{"compound": "InGaZnO₄ (amorphous, low density, 5.24 g/cm³)", "system": "O atom (bonded to 1 In, 1 Ga and 1 Zn at 1.87 to 2.04 Å), defect-free, quenched sample 8", "method": "HSE06 on r²SCAN geometries", "remark": "such values missed their lab check; a learned potential made the glass", "¹⁷O quadrupole coupling constant (C_Q) [MHz]": 5.21}